DFT results

At the DFT-HSE06 level, Ga5Al3Sb8 (Pm) shows a calculated max. energy gap near EF of 0.958 eV and a calculated ε(lowest unoccupied) − ε(highest occupied) of 0.958 eV. At the DFT-HSE06 level, a neutral Si-on-C antisite in Ti4SiC2Sb (P-6m2) (32-atom cell, from the pure elements) (remark: doubtful: it includes the strain energy of another functional's geometry) shows an energy of formation of 3.10 eV.